Simulation summary

Task: estimate the rev-vdW-DF2//r²SCAN+rVV10 result for the reaction Cl* + Si2H6 → SiH3* + SiH3Cl on Si(100)-(2×1), with one Cl on each dimer atom (1.18 nm² cell) (remark: r2SCAN+rVV10 missed its lab check on barriers; a higher saddle may lie on the way; a lower, reacted state exists; the saddle covers only part of the step).
Answer: activation energy from the adsorbed state 2.26 eV

Task: estimate the r²SCAN+rVV10 result for the reaction O-H* + Si(OH)(OtBu)3 → O-Si(OH)(OtBu)2* + tBuOH (Si(OH)(OtBu)3 = tris(tert-butoxy)(hydroxy)silane) on methylated amorphous SiO2 (a model of SiOCH), with 2.8 Si-CH3 and 1.4 OH per nm² (1.45 nm² cell) (remark: this method missed its lab check on barriers; one patch of a glass that a learned potential made; the slab may have a lower form).
Answer: activation energy from the adsorbed state 1.18 eV and E$_{TS}$ − E(separated reactants) 0.10 eV